α-cristobalite SiO2(101) with 4.9 single silanols per nm², band of the antisymmetric Mo-Cl stretch of Cl bonded to Mo (one mode per cell) at the reacting site after the step O-MoCl4* + NH3 → O-MoCl3(NH2)* + HCl (earlier: MoCl5 binds at O-H and loses Cl as HCl), 1.6 nm² cell
functional: rev-vdW-DF2
remark: the product may have lower forms
mean length of the bonds involved in the stretch: 2.280 Å

slab of Si(001) with an otherwise unterminated 2×1 surface, band of the Si-H stretch of SiH bonded to Ge and two Si (one mode per cell) at the reacting site after the step SiH2* → SiH* + H* (bridging neighbouring atoms of two dimers in one row (Si and Ge)), cell covering 2.4 square nanometres
functional: rev-vdW-DF2
remark: the product may have lower forms
mean length of the bonds involved in the stretch: 1.521 Å